Computed values

We ran GGA-PBEsol on NiCuAl<sub>2</sub> in Fm-3m, no. 225 and found that its C44 is 117.3 GPa, its Poisson's ratio ν<sub>H</sub> in the Hill approximation is 0.312, its polycrystalline longitudinal sound velocity is 6.377 km/s, its transverse sound velocity v<sub>t</sub> of the polycrystalline aggregate is 3.334 km/s and its θ<sub>D</sub> from elastic constants is 482.0 K.
When Mn<sub>3</sub>Fe<sub>5</sub> in R-3m, no. 166 is calculated with MEAM (force field) (remark: not the ground state), the C44 is 33.55 GPa, the Poisson's ratio ν<sub>H</sub> in the Hill approximation is 0.380, the polycrystalline longitudinal sound velocity is 5.260 km/s, the transverse sound velocity v<sub>t</sub> of the polycrystalline aggregate is 2.311 km/s and the θ<sub>D</sub> from elastic constants is 339.0 K.
We ran r²SCAN on PbTe in P63/mmc and found that its C44 is 35.55 GPa, its Poisson's ratio ν<sub>H</sub> in the Hill approximation is 0.277, its polycrystalline longitudinal sound velocity is 2.989 km/s, its transverse sound velocity v<sub>t</sub> of the polycrystalline aggregate is 1.661 km/s and its θ<sub>D</sub> from elastic constants is 167.7 K. Measurements on PbTe (Fm-3m) find a Poisson's ratio of 0.28 (300 K, from measured sound speeds, ultrasonic pulse-echo), a longitudinal speed of sound of 2910 m/s, or 2.91 km/s (300 K, ultrasonic pulse-echo) and a Debye temperature of 130 K (calorimetric). Measurements on PbTe (NaCl type, Fm-3m) find a transverse speed of sound of 1600 m/s.
We ran GGA-PBEsol on BaSrPdAg in F-43m, no. 216 and found that its C44 is 14.31 GPa, its Poisson's ratio ν<sub>H</sub> in the Hill approximation is 0.320, its polycrystalline longitudinal sound velocity is 2.954 km/s, its transverse sound velocity v<sub>t</sub> of the polycrystalline aggregate is 1.521 km/s and its θ<sub>D</sub> from elastic constants is 167.1 K.